According to harmonic transition-state theory on r²SCAN+rVV10//rev-vdW-DF2, the reaction H2* → 2 H* on Al-terminated RuAl(100) precovered with 3.7 N(CH3)2 per nm² (1.07 nm² of surface per periodic cell) (remark: the same calculation in rev-vdW-DF2 missed its lab check on clean surfaces' barriers; the layer rearranges into a lower form than its reference; the layer has a lower arrangement that the search missed; counts from the reactant's rearranged layer) has a lg(k$_{fwd}$/s⁻¹) at 200 °C of 0.9, a lg(k$_{fwd}$/s⁻¹) at 300 °C of 2.4 and a lg(k$_{fwd}$/s⁻¹) at 400 °C of 3.4.